TiSSe, sheet by PET-OMat-S (machine-learned potential) (remark: without LO-TO splitting) => ω$_{max}$(Γ) 360 cm^-1
LiCo$_{3}$O$_{6}$ (space group C2/m, monoclinic), +2% biaxial strain parallel to (001) by PET-OMat-S (machine-learned potential) => energy relative to the unstrained structure 8.257 meV per atom, average in-plane stress (tensile positive) 6.432 GPa